First-principles data

Calculations on C4H7NO5 [P212121] with r2SCAN+rVV10 yield an electron m* (∥ c) of 5.5 m₀, a b-axis electron effective mass of 5.8 m₀ and a me* along a of 14 m₀.
With r2SCAN, we obtain for IrRuMn2 [P4/mmm] a logarithmic volume derivative of the magnetic moment of 1.05 and a bulk modulus of 207 GPa.